Compound & Case & Functional & Remark & Shift of the top interface's electron barrier from the stoichiometric interface's [eV] \\
\hline
W/o-Hf0.5Zr0.5O2/W stack in short circuit ((001)-oriented Pca2_1 film, (110)-oriented metal) & 8 cation layers thick, ordered alloy, bcc W strained to match the film, abrupt interfaces, single domain, polarization relative to cubic fluorite, 1/2 extra H per outermost cation at the top interface, P pointing toward that interface & RPBE on r2SCAN+rVV10 geometries & not checked against measurements & -0.15 \\